[MS-PBEl] S4Te2Zr3 (P-3m1, #164) (remark: doubtful: it includes the strain energy of another functional's geometry): enthalpy of formation = -1.34 eV/atom
[r2SCAN+rVV10] HfRhGe (Pnma): enthalpy of formation = -0.96 eV/atom
[r2SCAN+rVV10] C12H12F12 (P-1): enthalpy of formation = -0.92 eV/atom
[DFT (LDA)] ordered GeSe0.5Te0.5 (Pmn2_1, #31): enthalpy of formation = -0.13 eV/atom
[DFT (LDA)] Cu2HgSnTe4 (I-4, #82): enthalpy of formation = -0.11 eV/atom
[RPA@PBEsol] HfMnRhFe (F-43m) (remark: doubtful: it includes the strain energy of another functional's geometry): enthalpy of formation = -0.33 eV/atom
[MACE-MPA-0 (machine-learned potential)] AlNbTi2 (P4/mmm, #123): enthalpy of formation = -0.23 eV/atom
[PET-OMat-S (machine-learned potential)] AgCdPd2 (Fm-3m, #225): enthalpy of formation = -0.27 eV/atom
[DFT (LDA)] FeCo3 (P4/mmm) (remark: doubtful: it includes the strain energy of another functional's geometry): enthalpy of formation = 0.11 eV/atom
[DFT-PBEsol] Ba2NiPtS6 (Fm-3m, #225): enthalpy of formation = -0.85 eV/atom
[SG4] CaSc2Zn6 (P6/mmm): enthalpy of formation = -0.29 eV/atom
[DFT-r2SCAN] Al4Co3Fe (P4/mmm, #123) (remark: doubtful: it includes the strain energy of another functional's geometry): enthalpy of formation = -0.44 eV/atom